r2SCAN + SOC gives free holes in In₂CaAs₂ (R3̄m) (remark: The undoped crystal's own electrons and holes change the coefficient by 10 μV/K or more up to 10¹⁸ per cm³ at 600 K and up to 10¹⁹ at 900 K, and the second set's often at heavier doping and lower temperature too. Those values hang on the gap, and on giving electrons and holes the same relaxation time. r2SCAN usually makes a gap too narrow. HSE06 gives these bands a gap of 0.45 eV) a 600 K Seebeck coefficient when doped to 1e+18 carriers per cubic centimeter of 312 uV/K, a 600 K Seebeck coefficient when doped to 1e+19 carriers per cubic centimeter of 217 uV/K and a 600 K Seebeck coefficient when doped to 1e+20 carriers per cubic centimeter of 78 uV/K.
r2SCAN + SOC predicts that electrons in the conduction band of RhLa₃O₆ (R3̄) (remark: The electrons are so heavy that they may hop rather than move in bands, which the calculation assumes) has a 600 K Seebeck coefficient when doped to 1e+18 carriers per cubic centimeter of -812 uV/K, a 600 K Seebeck coefficient when doped to 1e+19 carriers per cubic centimeter of -614 uV/K, a 600 K Seebeck coefficient when doped to 1e+20 carriers per cubic centimeter of -415 uV/K and a 600 K Seebeck coefficient when doped to 1e+21 carriers per cubic centimeter of -212 uV/K.
r2SCAN + SOC predicts that free holes in BaPF₇ (P1̄) has a 600 K Seebeck coefficient when doped to 1e+18 carriers per cubic centimeter of 745 uV/K, a 600 K Seebeck coefficient when doped to 1e+19 carriers per cubic centimeter of 546 uV/K, a 600 K Seebeck coefficient when doped to 1e+20 carriers per cubic centimeter of 347 uV/K and a 600 K Seebeck coefficient when doped to 1e+21 carriers per cubic centimeter of 137 uV/K.
r2SCAN + SOC predicts that electrons in the conduction band of Sn₅SrBa₄O₁₅ (P4/mmm) has a 600 K Seebeck coefficient when doped to 1e+18 carriers per cubic centimeter of -380 uV/K, a 600 K Seebeck coefficient when doped to 1e+19 carriers per cubic centimeter of -192 uV/K and a 600 K Seebeck coefficient when doped to 1e+20 carriers per cubic centimeter of -51 uV/K.
r2SCAN + SOC gives free holes in Bi₂O₅S (P1) a 600 K Seebeck coefficient when doped to 1e+18 carriers per cubic centimeter of 617 uV/K, a 600 K Seebeck coefficient when doped to 1e+19 carriers per cubic centimeter of 419 uV/K, a 600 K Seebeck coefficient when doped to 1e+20 carriers per cubic centimeter of 229 uV/K and a 600 K Seebeck coefficient when doped to 1e+21 carriers per cubic centimeter of 89 uV/K.
HSE06 + SOC predicts that electrons in the conduction band of GaCuCOCl₄ (P1̄) has a 600 K Seebeck coefficient when doped to 1e+18 carriers per cubic centimeter of -695 uV/K, a 600 K Seebeck coefficient when doped to 1e+19 carriers per cubic centimeter of -497 uV/K, a 600 K Seebeck coefficient when doped to 1e+20 carriers per cubic centimeter of -301 uV/K and a 600 K Seebeck coefficient when doped to 1e+21 carriers per cubic centimeter of -117 uV/K.
HSE06 + SOC predicts that electrons in the conduction band of ZnCa₂P₂ (Cmc2₁) has a 600 K Seebeck coefficient when doped to 1e+18 carriers per cubic centimeter of -503 uV/K, a 600 K Seebeck coefficient when doped to 1e+19 carriers per cubic centimeter of -308 uV/K, a 600 K Seebeck coefficient when doped to 1e+20 carriers per cubic centimeter of -136 uV/K and a 600 K Seebeck coefficient when doped to 1e+21 carriers per cubic centimeter of -68 uV/K.
HSE06 + SOC predicts that free holes in SnMgTe₂ (R3̄m) has a 600 K Seebeck coefficient when doped to 1e+18 carriers per cubic centimeter of -96 uV/K, a 600 K Seebeck coefficient when doped to 1e+19 carriers per cubic centimeter of -57 uV/K and a 600 K Seebeck coefficient when doped to 1e+20 carriers per cubic centimeter of 76 uV/K.